First-principles data

1. a-InGaZnO$_{4}$ model prepared by cooling at 270 K/ps, O atom (of a hydroxyl; neighbours Ga at 2.00 Å (which has 4 O), Zn at 2.04 Å (4 O), Zn at 2.10 Å (4 O); H at 0.983 Å; 0.98 Å from the defect) at interstitial H (charge +1; as a hydroxyl; nearest metals Ga at 2.4 Å, Zn at 2.4 Å, Zn at 2.6 Å, Zn at 2.9 Å and Zn at 3.2 Å): r2SCAN with a full core hole (remark: such values missed their lab check; a learned potential made the glass) ΔE$_{onset}$ (O K-edge XAS, relative to the same atom without the defect) 2.56 eV, centre-of-gravity shift of the O K-edge absorption spectrum with respect to the same atom in the defect-free cell 1.06 eV